Crystal  Case  Method  Remark  Result
gaseous SF4Br  name: bromotetrafluorosulfur  B2GP-PLYP-D3(BJ)//ωB97X-D3(BJ)  not checked against measurements  vertical photodetachment energy of the anion 4.42 eV
amorphous InGaZnO_x (In/Ga/Zn molar ratio 2/1/1)  12 O atoms (those within 4 Å of the defect) at an O vacancy (charge 0; the missing O was bonded to 2 In and 1 Ga; nearest metals Ga at 1.6 Å, In at 1.9 Å, In at 2.6 Å, Zn at 2.7 Å and Zn at 2.9 Å)  r²SCAN  not checked against measurements; a learned potential made the glass  initial-state contribution to the mean oxygen 1s binding-energy shift from the same atoms in the absence of the defect 0.04 eV
CO₂(ads) on O-precovered Ru(101̄5) with an O areal density of 8.9 × 10^14 cm⁻²  1.35 nm² cell  optB88-vdW//rev-vdW-DF2  the same calculation in rev-vdW-DF2 missed its lab check on clean surfaces; the search may have missed a lower arrangement of the layer  binding energy to the surface (negative if bound) -0.42 eV
oxygen vacancy near the a-HfO₂/a-In₃GaZn₂O₈ interface  0.0 Å into the amorphous HfO2 from interface 2, total charge +1, reaction: H in the O vacancy → the vacancy + H on a nearby anion  r2SCAN + harmonic transition-state theory  one path at one site in one model; the reactants have a lower arrangement; only H's modes are counted; no tunnelling; not checked against measurements  deuterium kinetic isotope effect (kH/kD) on the forward rate constant at 125 °C 1.8; deuterium kinetic isotope effect (kH/kD) on the forward rate constant at 400 °C 1.6
Mo((CH3)3CN)2(N(CH3)2)N adsorbed on Mo/N-terminated β-Mo2N(001)  -  optB88-vdW//rev-vdW-DF2  the same calculation in rev-vdW-DF2 missed its lab check; the program warned about an electronic state  E_form using solid Mo and CH₄, NH₃ and H₂ gases as references 3.33 eV
baddeleyite-type HfO₂  complex formed by a substitutional N impurity at the O site and a substitutional N impurity at the O site (N_O–N_O), charge -1, spin 1/2, on the O site with 4 Hf at a mean 2.20 Å and the O site with 4 Hf at a mean 2.20 Å, about Ci symmetry, nucleus: Hf with 5 O at 2.05 to 2.26 Å and 2 N at 2.11 to 2.25 Å, 2.11 Å from the atom with the most spin, mean of 2 alike  r2SCAN on HSE06 geometries  this charge is never the stable one  net unpaired spin inside the atomic Voronoi polyhedron 0.003 electrons
Ru cluster with 4 atoms on Co(0001)  lowest form found, unreacted with the surface  r2SCAN+rVV10  this method missed its lab check; its magnetic state differs between methods  energy gain per atom on clustering of isolated adatoms (positive if clustering is favorable) 0.39 eV; adatom detachment energy (one atom, final state an isolated adatom) 0.73 eV; formation energy per atom with respect to bulk metal 1.36 eV; mean adsorption energy per atom relative to free atoms (positive = exothermic) 5.31 eV; dissociation energy into adsorbed 2-atom and 2-atom clusters 1.01 eV
bare anatase TiO2(101)  Cl atom (bonded to 2 Ti of the surface) of the adsorbed product of the step MoO2Cl* → MoO2* + Cl* (earlier: MoO2Cl2 dissociates at its bond to Cl), coverage 0.86 per nm²  HSE06 ΔSCF on r2SCAN+rVV10 geometries  not checked against measurements; the product may have lower forms  ΔBE(Cl 2p3/2) vs. Cl bonded to Mo in MoO₂Cl₂(g) -2.58 eV
nitrided SiO₂/Si(110)  N atom (bonded to 3 Si at 1.73 to 1.74 Å; 2.7 Å into the amorphous SiO2 from the interface) in a stack  HSE06 ΔSCF  atoms' shifts narrowly missed their lab check; one small model of the interface  N 1s BE (vs. Si VBM, calibrated to one measured peak) 397.61 eV
gaseous NbCl5(AsH3)  name: (arsine)pentachloroniobium  ωB97M-V//ωB97X-D3(BJ)  not checked against measurements  IE_v 10.31 eV; VEA 2.86 eV; adiabatic EA 3.27 eV; vertical photodetachment energy of the anion 3.53 eV
amorphous SiO₂ surface bearing 4.1 OH groups per nm²  MoO2Br2 adsorbed on a full inhibitor layer of acetic acid (bound by AcOH + OH* → C2H3O2* + H2O; 3.4 per nm²), less one molecule per cell,, 1.45 nm² cell  transition-state theory on r2SCAN+rVV10  not checked against measurements; one patch of a glass that a learned potential made; the slab has a lower form; with estimated vibrations  activation energy of non-dissociative desorption at 400 °C (Arrhenius) 0.84 eV; log10 of the pre-exponential factor for molecular desorption in s⁻¹ at 400 °C 17.7; base-10 logarithm of the rate constant for desorption of the intact molecule in s⁻¹ at 250 °C 9.6; base-10 logarithm of the rate constant for desorption of the intact molecule in s⁻¹ at 400 °C 11.5; base-10 logarithm of the rate constant for desorption of the intact molecule in s⁻¹ at 550 °C 12.6
adsorbed SiI(CH₃)₃ on Cu(111)  -  optB88-vdW//rev-vdW-DF2  the same calculation in rev-vdW-DF2 missed its lab check  binding energy to the surface (negative if bound) -0.78 eV; formation energy with CH₄(g), SiH₄(g), HI(g) and H₂(g) as reference species -1.01 eV
clean W(110)  reaction SiH3(nBu) → SiH2(nBu)* + H* (SiH3(nBu) = butylsilane), 1.13 nm² cell, gas at 10 Pa  transition-state theory on rev-vdW-DF2//r2SCAN+rVV10  this method missed its lab check on sticking probabilities; an upper limit; no saddle was found  log10 of net reaction events per site per second at 150 °C, disregarding competing reactions 4.4; log10 of net reaction events per site per second at 250 °C, disregarding competing reactions 4.4; log10 of net reaction events per site per second at 350 °C, disregarding competing reactions 4.4; log10 of net reaction events per site per second at 450 °C, disregarding competing reactions 4.3
the Σ53 (6-41)[11-2] symmetric tilt grain boundary in fcc Rh  -  r²SCAN  -  closest Rh-Rh approach 2.45 Å
gas-phase ligand exchange TiCpCl3 + Al(CH3)3 → Ti(CH3)CpCl2 + Al(CH3)2Cl  -  ωB97X-D3(BJ)  -  length of the new titanium–carbon bond in the first reaction product 2.06 Å; BO_Mayer(Ti–C) of the new bond in product 1 1.17; Hirshfeld atomic charge of titanium in product 1 0.37 e; Al-Cl bond length in the second product (bond formed by the reaction) 2.11 Å; BO_Mayer(Al–Cl) of the new bond in product 2 1.14; Hirshfeld (stockholder) charge on the second product's Al atom 0.58 e
V_O in amorphous In-Ga-O (In:Ga = 2:1 at. ratio)  Fermi level at the conduction band minimum, against ½O2  HISS  a learned potential made the glass; not checked against measurements  spread (σ) between samples of the formation energy at the lowest-energy site, charge state +2 0.27 eV; spread (σ) between samples of the formation energy at the lowest-energy site, charge state 0 0.26 eV
F on O's site in amorphous In-Ga-Zn oxide (In:Ga:Zn = 1:1:4)  at an O site originally bonded to Ga at 1.82 Å, Zn at 1.90 Å, Zn at 1.94 Å  r²SCAN  a learned potential made the glass; not checked against measurements; one site in one model  (1+/1-) thermodynamic transition level below the conduction band edge -0.59 eV
bare β-Ga2O3(010)  ligand transfer O* + COCl2 → O-COCl* + Cl*, which hands Cl to a top Ga atom (originally bonded to 3 O), 1.37 nm² cell  HSE06-D3(BJ)//r2SCAN+rVV10  not checked against measurements; the surface is metastable, as it has a lower form  adsorption energy before reaction (negative if bound) -0.92 eV; ΔE_rxn (separated reactants → product) -3.04 eV; lowest reaction energy found among the sites, separated reactants to product -3.90 eV
the gas-phase ion-pair formation e⁻ + Cu(OH)(dmap) → Cu(dmap)⁺ + OH⁻ + e⁻  dmap: 1-dimethylamino-2-propoxo  PBE0-D3(BJ)//ωB97X-D3(BJ)  not checked against measurements  0 K thermochemical limit for the reaction 8.62 eV
reaction MoH2Cp2(g) + 2 SiH4(g) → MoSi2(s) + 5 C2H2(g) + 5 H2(g)  -  r2SCAN+rVV10//rev-vdW-DF2  this method missed its lab check, putting depositions too far uphill  electronic contribution to the reaction energy 9.53 eV; free energy change of the reaction at 200 °C, 1 bar of each gas 4.10 eV; free energy change of the reaction at 300 °C, 1 bar of each gas 3.10 eV; free energy change of the reaction at 400 °C, 1 bar of each gas 2.07 eV
gas-phase reaction Rh(allyl)(chd) → Rh(allyl) + chd  chd: 1,3-cyclohexadiene  a collision-limit estimate on PBE0-D3(BJ)  not checked against measurements  upper-bound log10 k(p→∞) at 200 °C, with k in s⁻¹ -7.1; upper-bound log10 k(p→∞) at 300 °C, with k in s⁻¹ -2.5; upper-bound log10 k(p→∞) at 400 °C, with k in s⁻¹ 0.8
isolated neutral H–Te diatomic system  lowest electronic state found, relative to the separate atoms  scalar-relativistic ωB97M-V  not checked against measurements  interaction energy ΔE_int at 0.6 Å 73.22 eV; interaction energy ΔE_int at 0.7 Å 44.82 eV; interaction energy ΔE_int at 0.8 Å 27.25 eV; interaction energy ΔE_int at 0.9 Å 15.91 eV; interaction energy ΔE_int at 1 Å 8.546 eV; interaction energy ΔE_int at 1.1 Å 3.800 eV
polar orthorhombic (Pca21) ZrO2 with Si on 6.25% of the cation sites  clamped to the polar phase's (001) plane at +2% biaxial strain, in its own lowest orientation, one quasi-random Zr30Si2O64 cell  r2SCAN+rVV10  not checked against measurements; the best-oriented polar phase is strongly distorted  energy relative to the monoclinic film 47.3 meV per formula unit
aqueous conversion of [In(C3H5O3)(H2O)4]²⁺ (octahedral, singlet, ligand bound by 1 alcohol OH and 1 carboxyl O, protonated at coordinated alcohol O) to [In(C3H5O3)(H2O)5]²⁺ (octahedral, singlet, ligand bound by 1 carboxyl O, protonated at alcohol O)  balanced by liquid water; ligand, in any protonation state: L-lactate  ωB97M-V/SMD//B3LYP-D4 with 12 explicit outer waters and a learned potential's vibrations  not checked against measurements; unsure by about 10 kJ/mol  ΔG° at 25 °C 0.0 kJ/mol